- VNbO4 [No. 119], spins ferromagnetic: PBE+rVV10L magnetic moment 0.31 Bohr magnetons per atom
- vacancy-ordered double perovskite cesium hexachlorostannate, +2.4% uniaxial strain along [001]: r²SCAN+D3(BJ) (remark: doubtful) directionally averaged hole effective mass (harmonic mean) 1.662 mₑ
- GaScO3 [No. 156]: MACE-MPA-0 (machine-learned potential) ΔEf -2.66 eV atom⁻¹
- barium dititanate (BaTi2O5) [No. 5]: DFT-r2SCAN directionally averaged hole effective mass (harmonic mean) 2.843 mₑ
- zinc-blende gallium nitride: DFT-PBEsol a-axis length 4.496 Å, density 6.117 g/cm3, mean nearest-neighbour distance 1.947 Å, minimum first-shell distance around Ga 1.947 Å, maximum first-shell Ga–neighbour separation r_max 1.947 Å; vs measured: a = 4.5 Å (zincblende, 298 K), density 6.095 g/cm³ (zincblende)
- SiGe [R-3m]: rSCAN ΔEf 0.02 eV atom⁻¹
- ZrSi2O6 [No. 5], on the lattice of GeSi2O6: DFT-PBEsol electron effective mass m* 0.61 mₑ
- HfTiO4 [I-4m2], at 10 GPa: DFT-PBEsol (remark: without LO-TO splitting) maximum zone-center phonon frequency (no LO-TO splitting) 732 cm-1